First-principles data

- free-standing (011) slab of polar orthorhombic (Pca21) HfO2 with 10 cation layers, bare slab, polar direction along c: r2SCAN on r2SCAN+rVV10 geometries (remark: not checked against measurements) energy of the parent bulk crystal relative to the bulk monoclinic (P21/c) phase 61.7 meV per cation
- amorphous indium gallium zinc oxide with an atomic ratio of In:Ga:Zn = 4:1:1, Zn atom (bonded to 5 O; 3.68 Å from the defect) at interstitial H (charge +1; as a hydroxyl; nearest metals Ga at 2.4 Å, In at 2.6 Å, In at 2.6 Å, In at 2.9 Å and Ga at 3.2 Å): DFT (r2SCAN) (remark: such values missed their lab check; a learned potential made the glass) QCC C_Q for Zn-67 -26.7 MHz, EFG asymmetry parameter η 0.80
- amorphous Y2O3, reaction Y-O + H2O → Y-OH + H-O of one molecule with one Y-O bond, at one 2.27 Å bond picked for a low product and as typical, with the attacked Y bonded to 7 O, and the leaving O to 4 Y at angles of 93°, 123° and 133° to the bond: transition-state theory on r2SCAN+rVV10 (remark: not checked against measurements; a learned potential made the glass; other bonds change too; the attacked bond doesn't fully break; no tunnelling or back reaction) log₁₀ A (pre-exponential factor A in s⁻¹, with zero-point correction, 25 °C) 13.7, log₁₀ A (pre-exponential factor A in s⁻¹, with zero-point correction, 400 °C) 13.4, log₁₀ A (pre-exponential factor A in s⁻¹, with zero-point correction, 900 °C) 13.4
- an isolated pair of neutral P and Au atoms, lowest electronic state found, head-on collision, by centre-of-mass energy: scalar-relativistic ωB97M-V (remark: not checked against measurements) apsis of the collision at 1 eV 1.742 Å, apsis of the collision at 3 eV 1.665 Å, apsis of the collision at 10 eV 1.508 Å, apsis of the collision at 30 eV 1.305 Å, apsis of the collision at 100 eV 1.055 Å, apsis of the collision at 300 eV 0.828 Å
- antipolar orthorhombic (Pbca) Hf0.5Zr0.5O2 with Sc on 3.12% of the cation sites and Ta on 3.12% of the cation sites, stress-free, one quasi-random Hf15Zr15ScTaO64 cell: HSE06 on r2SCAN+rVV10 geometries (remark: not checked against measurements) relative energy (polar Pca2_1 phase = 0) -10.3 meV per formula unit
- Σ33 (441)[1-10] symmetric tilt grain boundary in CsCl-type NiAl: DFT (r2SCAN) minimum Al-Al distance 2.57 Å, minimum Al–Ni separation 2.27 Å, minimum Ni-Ni distance 2.31 Å
- amorphous InGaZnO4 (cooled at 270 K/ps), O atom (bonded to 2 In and 1 Ga; 3.74 Å from the defect) at an O vacancy holding one H (charge +1; as H on metal; the missing O was bonded to 1 In and 3 Zn; nearest metals Zn at 1.9 Å, Zn at 2.3 Å, In at 2.6 Å, Zn at 2.9 Å and Ga at 3.2 Å): DFT (r2SCAN) (remark: such values missed their lab check; a learned potential made the glass; includes a lasting rearrangement of the glass) C_Q (e²qQ/h) of ¹⁷O 4.31 MHz, EFG asymmetry parameter η 0.57
- monoclinic ZrO2, helium interstitial defect (He_i), at the energy minimum of the migration path: DFT (r2SCAN) (remark: not checked against measurements) relaxation volume in charge state 0 3.0 Å3
- Rh grown pseudomorphically on Ag(100), 3-layer film: r2SCAN+rVV10 electron work function 4.93 eV, nearest-neighbor distance from the first layer to substrate Ag 2.82 Å, Bader atomic charge averaged over the first layer -0.07 e, magnitude of the Hirshfeld spin moment per top-layer atom 0.51 μ_B, surface-layer d-band centre with respect to the Fermi level -1.53 eV
- Ru(0001) with 6.0 Cl per nm² on its terrace, etch step *RuCl2 + *Cl → RuCl3(g) (the Ru is an adatom, and takes Cl from the terrace), 1.01 nm² cell: r2SCAN+rVV10 r(Ru-Cl) at the TS, bond formed 2.76 Å, Ru-Cl separation at the saddle point (bond broken in the reaction) 2.66 Å, lower bound for the TS imaginary mode (magnitude) 47 cm-1
- Si(100)-(2×1) surface with one OH and one H per dimer and all OH groups aligned on one side of the row, reaction BuSH → SBu* + H* (by S-H scission, opening one of the surface's Si-Si bonds; BuSH = butanethiol), 1.18 nm² supercell: optB88-vdW//r2SCAN+rVV10 (remark: r2SCAN+rVV10 missed its lab check on barriers) activation energy Ea referenced to the adsorbed state 1.58 eV, TS energy relative to separated reactants 0.80 eV
- Ge(100)-(2×1), with one OH and one H on each dimer, and every OH on the same side of the row, band of the antisymmetric C-H stretch of CH3 bonded to N (the highest in wavenumber of 3 such; one mode per cell) at the reacting site after the step O-H* + Hf(NEtMe)4 → O-Hf(NEtMe)3* + HNEtMe, 1.3 nm² cell: r2SCAN+rVV10 (remark: the product may have lower forms) harmonic wavenumber 3094 cm-1, anharmonic vibrational frequency in the Morse approximation 2958 cm-1, harmonic vibrational frequency upon H-to-D isotopic substitution 2288 cm-1
- La4Rh3 (I-43d), crystal structure from r2SCAN: r2SCAN + SOC + Boltzmann transport with a constant relaxation time (remark: the same calculation in r2SCAN missed its lab check on Hall coefficients for a constant mean free path) normal Hall coefficient at 295 K (low field, negative for n-type conduction) -0.097 ×10⁻¹⁰ m³/C
- amorphous indium gallium zinc oxide with an atomic ratio of In:Ga:Zn = 1:3:2, Ga atom (neighbours O at 1.81, 1.84 and 1.88 Å; nearest metal Zn at 2.93 Å; 1.62 Å from the defect) with the most spin in its sphere at an O vacancy (charge +1; the missing O was bonded to 1 In, 1 Ga and 2 Zn; nearest metals Ga at 1.6 Å, Zn at 1.8 Å, In at 2.6 Å, Zn at 2.8 Å and Ga at 3.4 Å): DFT (r2SCAN) (remark: not checked against measurements; a learned potential made the glass; this method's Ga and In couplings were 30 to 70% too small in two measured radicals; the isotropic part lacks core polarization; this form is never the stable one in HSE06) Fermi contact term of the ⁶⁹Ga nucleus 2081 MHz, ⁶⁹Ga principal hyperfine coupling (smallest in magnitude) 2007 MHz, intermediate-magnitude principal value of the ⁶⁹Ga hyperfine tensor 2010 MHz, largest-magnitude ⁶⁹Ga A-tensor principal component 2225 MHz
- clean (0001) face of Al2O3 in the alpha phase, surface Al atom (bonded to H and 3 O; 0.6 Å above the adsorbate-free surface's top heavy atom) beside reacted SiH3(NEt2) (split into C4H12NSi (on Al and O) and H (on Al)), surface concentration Γ = 0.73 nm⁻²: r2SCAN+rVV10 (remark: other products may be lower) aluminum–hydrogen bond length 1.59 Å, shortest Al–O bond length 1.72 Å, length of the longest aluminum–oxygen bond 1.92 Å
- a-SiO2 with an OH site density of 4.1 sites/nm², reaction O-H* + MoCl5 → O-MoCl4* + HCl at a full inhibitor layer of 1,3-diisopropylimidazol-2-ylidene (bound by IiPr + H* → C9H17N2*; 0.7 per nm²), cell footprint 1.45 nm², gas pressure set to 10 Pa: transition-state theory on optB88-vdW//r2SCAN+rVV10 (remark: not checked against measurements; an unconfirmed saddle; one patch of a glass that a learned potential made; the slab has a lower form; with estimated vibrations) Arrhenius Ea of the reaction from the adsorbed state at 400 °C 1.84 eV, log k (base 10, k in s⁻¹) for the surface reaction from the adsorbed state at 400 °C -0.6, log10 of the reverse rate constant in s⁻¹ at 400 °C 2.7, log10 of the probability of reaction per gas-surface collision at 400 °C -2.8
- *CH3CH(CH2)CH3 → *CH3C(CH2)CH3 + *H on Al3Ti(110) (Al-terminated): harmonic transition-state theory on rev-vdW-DF2 (remark: this method missed its lab check on barriers) log10 of the rate constant of the forward reaction in s⁻¹ at 200 °C 3.8, log10 of the rate constant of the forward reaction in s⁻¹ at 300 °C 5.4, log10 of the rate constant of the forward reaction in s⁻¹ at 400 °C 6.6, log10 of the backward rate constant in site⁻¹ s⁻¹ at 300 °C and unit coverages 6.7
- N on Se's site beside N on Se's site in the same plane in free-standing monolayer 2H-WSe2: rev-vdW-DF2 (remark: not checked against measurements) E_form (neutral, N2(g) and Se(s) reservoirs) 1.78 eV
- shorted parallel-plate capacitor made of (0001)-oriented WZ Al0.67Sc0.33N and (111)-oriented, carbon-terminated TaC electrodes, 8 cation layers, ordered alloy whose minority cations form zigzag chains, rocksalt TaC pseudomorphic to the film, single ferroelectric domain, abrupt junctions: r2SCAN+rVV10 (remark: not checked against measurements) zero-field Pz of the mid-film structure (layered hexagonal reference) 108.9 μC/cm², D at the film center 110.1 μC/cm², out-of-plane strain at the film centre with respect to bulk constrained to the same in-plane lattice 0.2 %, average out-of-plane polar cation–anion displacement in the bulk 0.50 Å
- amorphous In-Zn-O with In:Zn = 1:3, O atom (bonded to 4 Zn; 3.21 Å from the defect) at an O vacancy holding one H (charge +1; as H on metal; the missing O was bonded to 2 In and 2 Zn; nearest metals In at 2.1 Å, Zn at 2.2 Å, In at 2.5 Å, Zn at 2.7 Å and Zn at 2.7 Å): HSE06 on r2SCAN geometries (remark: such values missed their lab check; a learned potential made the glass) C_Q (e²qQ/h) of ¹⁷O 4.83 MHz
- Au, cobalt-vacancy complex (Co_Au–V_Au), at the energy minimum of the migration path: DFT (PBEsol) site-projected magnetic moment at the solute, μ_solute 1.8 μ_B, change in total magnetic moment due to the defect 1.7 μ_B
- gas-phase reaction MoOCl4 + B(OH)(OSiH3)2 → Mo(OB(OSiH3)2)(OH)Cl4, second reactant: a molecular model of boron's hydroxyl; surface modeled: silica: r2SCAN-D4//ωB97X-D3(BJ) (remark: not checked against measurements) 298 K reaction enthalpy 44.8 kJ/mol
- Ge + W system (two neutral atoms in free space), state: lowest found, energy reference: free atoms: scalar-relativistic ωB97M-V (remark: not checked against measurements; lacks spin-orbit coupling, which matters here) V(r = 1 Å) 178.1 eV, V(r = 1.1 Å) 112.8 eV, V(r = 1.2 Å) 71.95 eV, V(r = 1.3 Å) 45.85 eV, V(r = 1.4 Å) 28.90 eV, V(r = 1.5 Å) 17.66 eV
- fluorine adatom layer on the silicon-terminated Mo3Si(110) surface, surface cell area 1.35 nm²: optB88-vdW//rev-vdW-DF2 (remark: not checked against measurements) adlayer formation energy per adsorbate at 0.7/nm², with gas-phase F2 as the reference state -3.97 eV, adlayer formation energy per adsorbate at 3.0/nm², with gas-phase F2 as the reference state -3.94 eV, adlayer formation energy per adsorbate at 5.9/nm², with gas-phase F2 as the reference state -3.90 eV